DFT results

KH2CoPO5 (space group Pmn21), As-on-P substitution, 1/4 substitution
functional: rMS-RPBEl
total magnetic moment per cell: 12 μB
maximum local spin moment: 2.713 μB

geikielite (MgTiO3) (space group R-3), Cu substituting for Ti, 12.5% Cu
functional: r²SCAN
total magnetic moment per cell: 1 μB
maximum local spin moment: 0.559 μB

strontium tin oxide Sr2SnO4 (space group P42/ncm), P-on-O substitution (site 1 of 3), 1/16 substitution
functional: SOGGA11
remark: doubtful
total magnetic moment per cell: 0.000 μB
maximum local spin moment: 0.000 μB

PdNiCu intermetallic (space group I4mm), neutral vacancy on the Cu sublattice, simulation box of 27 atoms
functional: r²SCAN
remark: doubtful
total magnetic moment per cell: 8.295 μB

Ga3Al2N4P (space group Cm), neutral vacancy on the Ga sublattice (site 3 of 3), simulation box of 30 atoms
functional: AM05
total magnetic moment per cell: 0.999 μB

KNbO3 (space group Amm2), Ru substituting for Nb, 1 in 8
functional: r2SCAN+D3(BJ)-ATM
total magnetic moment per cell: 3 μB
maximum local spin moment: 1.559 μB

magnesium aluminum oxide MgAl4O7 (space group C2/c), neutral vacancy on the Al sublattice (site 1 of 2), simulation box of 48 atoms
functional: GGA-PBEsol
total magnetic moment per cell: 3 μB
maximum local spin moment: 0.692 μB

zinc chromium tin oxide ZnCr2SnO6 (space group R3), neutral Cr-on-Sn antisite defect, simulation box of 40 atoms
functional: r²SCAN
total magnetic moment per cell: 26 μB
maximum local spin moment: 2.610 μB